Calculated properties

LiCoF₄ (P2₁/c) | GGA-PBEsol (remark: not the ground state; doubtful: the gap is so narrow that the bands may be crossed or inverted) | calculated Eg: 0.05 eV
WMoTe₄ (P-6m2) | rVV10 (remark: doubtful) | harmonic average of the effective mass of holes over crystal directions: 1.372 mₑ